r²SCAN predicts that tetragonal Sc$_{2}$La$_{2}$Ge$_{2}$C (space group I4/mmm) has an a of 4.496 Å, a cell parameter along the c axis of 16.02 Å, a density of 5.386 g/cm3, a ⟨d$_{NN}$⟩ of 2.574 Å and an avg. distance from C to its 4 NNs of 2.248 Å.
r²SCAN predicts that a neutral oxygen vacancy (V$_\text{O}$) (site 3 of 3) in monoclinic NiSiO$_{3}$ (space group C2/c) (supercell size: 40 atoms) has a total spin moment m$_{s}$ of the cell of 16 Bohr magnetons and a maximum spin magnetic moment on a single atom of 1.715 Bohr magnetons.
WC predicts that a neutral N vacancy (site 2 of 2) in Al2NP (space group P3m1) (32-atom cell, from the pure elements) (remark: doubtful: it includes the strain energy of another functional's geometry) has a formation enthalpy of 4.0 eV.
vdW-DF3-opt2 predicts that a neutral boron interstitial defect (B$_\text{i}$) in triclinic CuCa$_{4}$ (space group P-1) (supercell size: 30 atoms) has a D(E) averaged from about 0.4 eV below to about 0.4 eV above E$_{F}$ of 1.017 states/eV per atom.
GGA-PBEsol predicts that monoclinic Cu$_{4}$Pt$_{3}$ (space group C2/m) (remark: without LO-TO splitting) has a maximum zone-center phonon frequency (no LO-TO splitting) of 239 1/cm.
r²SCAN predicts that Ba2NiBiO6 (space group Fm-3m) has an a of 8.167 Å.
r2SCAN+rVV10 predicts that arsenic incorporated on the selenium sublattice (As$_\text{Se}$) in orthorhombic Sc$_{2}$SSe$_{2}$ (space group Immm) (6.25% As-doped) has a theoretical width of the largest electronic gap close to E$_{F}$ of 0.408 eV.
GGA-PBEsol predicts that a (110)-oriented slab of PdPt$_{3}$Hf$_{2}$ (≈7 Å thick, Pd → Ni substitution at the outermost Pd sites) has a D(E) averaged from about 0.2 eV below to about 0.2 eV above E$_{F}$ of 0.575 states/eV per atom.
OFR2 gives monoclinic Ga$_{5}$N$_{2}$As$_{2}$Sb (space group Cm) (remark: doubtful: it includes the strain energy of another functional's geometry) a heat of formation of -0.2 eV/atom.
HSE gives a neutral zinc vacancy (V$_\text{Zn}$) in trigonal AlZn$_{2}$Y$_{3}$Mg$_{3}$ (space group P31m) (supercell size: 27 atoms) a D(E) averaged from about 0.4 eV below to about 0.4 eV above E$_{F}$ of 0.555 states/eV per atom.
PBEsol+DMFT gives arsenic incorporated on the bismuth sublattice (As$_\text{Bi}$) in tetragonal Bi$_{2}$FeO$_{6}$ (space group P4$_{2}$/mnm) (1 out of 8) a largest long-lived d-shell local moment in the paramagnetic state of 4.627 Bohr magnetons and a largest equal-time local magnetic moment of any d shell of 4.668 Bohr magnetons.
r2SCAN+SOC predicts that the triclinic Sc$_{5}$SeS$_{5}$(010) surface (space group P-1) (t$_{film}$ = 16.4 Å) (remark: doubtful: it includes the strain energy of another functional's geometry) has a γ$_{surf}$ of 1.5 J m⁻².
rVV10 gives ScInTe3 (space group Cmc21) a conduction-band effective mass of 0.43 m₀.
GGA-PBEsol predicts that the tetragonal CuPd$_{2}$Fe(110) surface (space group P4/mmm) (t$_{film}$ = 3.8 Å) has an electron work function of 4.9 eV.
HSE predicts that the hexagonal CdO(0001) surface (space group P6$_{3}$/mmc) (t$_{film}$ = 7.1 Å) has an electron affinity of 4.2 eV.
PET-OMat-S (machine-learned potential) predicts that orthorhombic CuAg$_{6}$Au$_{5}$ (space group Immm) has a heat of formation of 0.0 eV/atom.
HSE predicts that lutetium incorporated on the lanthanum sublattice (Lu$_\text{La}$) in hexagonal CuLaO$_{2}$ (space group P6$_{3}$/mmc) (1 out of 8) has a substitution energy of 0.2 eV.
HSE predicts that Ge substituting for Sn in Au7AgIn2Sn2 (space group C2/m) (1 in 4) (remark: doubtful: it includes the strain energy of another functional's geometry) has a substitution energy of 0.6 eV.
r2SCAN+rVV10 predicts that a neutral silicon vacancy (V$_\text{Si}$) in hexagonal Ti$_{5}$Si$_{3}$O (space group P6$_{3}$/mcm) (supercell size: 36 atoms) has a D(E) averaged from about 0.4 eV below to about 0.4 eV above E$_{F}$ of 0.570 states/eV per atom.
MACE-MPA-0 (machine-learned potential) predicts that a neutral cadmium vacancy (V$_\text{Cd}$) (site 1 of 5) in rhombohedral Zn$_{2}$Cd$_{5}$Se$_{3}$Te$_{4}$ (space group R3m) (42-atom supercell, referenced to the pure elements) has a formation enthalpy of 2.2 eV.
DD-r2SCANH gives trigonal ordered Ga$_{0.875}$Al$_{0.125}$Te$_{0.375}$Se$_{0.625}$ (space group P3m1) a theoretical width of the largest electronic gap close to E$_{F}$ of 1.609 eV and a theoretical HOMO-LUMO gap of 1.609 eV.
GGA-PBEsol gives a (001)-oriented slab of ZrGe$_{3}$ (≈10 Å thick, Zr → Y substitution at the outermost Zr sites) a D(E) averaged from about 0.2 eV below to about 0.2 eV above E$_{F}$ of 0.414 states/eV per atom.
SG4 gives scandium incorporated on the indium sublattice (Sc$_\text{In}$) in cubic In$_{2}$Ge$_{2}$O$_{7}$ (space group Fd-3m) (1 out of 8) a substitution energy of -4.8 eV.
PET-MAD-S 1.6 (machine-learned potential) predicts that P substituting for Bi in FrRb2Au3Bi2 (space group R-3m) (1 in 8) has a substitution energy of -0.5 eV.